Calculated properties

[PW91] WMo3Te8 (Pmm2) (remark: doubtful): hole mass (harmonic mean over directions) = 1.517 m_e